* otherwise clean Ge(001)-2×1, reaction H* + H* → H2(g) (recombinative desorption) at neighbouring atoms of two dimers in one row (Ge-H and Ge-H), 2.56 nm² cell: HSE06-D3(BJ)//r2SCAN+rVV10 (remark: not checked against measurements) overall reaction energy, products separated 0.96 eV, reaction energy ΔE before by-product desorption, products adsorbed 0.86 eV, energy cost of desorbing the gaseous product from the surface 0.10 eV
* a-SiCN:H (21 at.% H, Si46N32C26H28), reaction Si-C + H2O → Si-OH + H-C of one molecule with one Si-C bond, one representative bond, r = 2.08 Å, attacked atom Si (neighbors H ×1, N ×1, C ×2), leaving atom C (neighbors H ×1, Si ×3, angles to the bond 93°/120°/138°): PBE0-D3(BJ) on r2SCAN+rVV10 geometries (remark: the same calculation in r2SCAN+rVV10 missed its lab check on reaction energies; the glass is a bond-switching model; other bonds change too; this glass's gap and easiest reactions may be those of defects) ΔEr with respect to the isolated gas molecule and the empty glass host (exothermic if < 0) -1.37 eV
* surface reaction CH3CHCH2* → CH2CHCH2* + H* on the Si-terminated IrSi(011) surface (axes b < a < c): RPBE//rev-vdW-DF2 (remark: not checked against measurements) reaction energy with each species adsorbed separately -0.10 eV
* surface dissociation step Ti(NH)Br* + * → TiNBr* + H* on N/Ti-terminated TiN(100): r2SCAN+rVV10//rev-vdW-DF2 (remark: this method puts whole depositions too far uphill) reaction energy with each species adsorbed separately 0.78 eV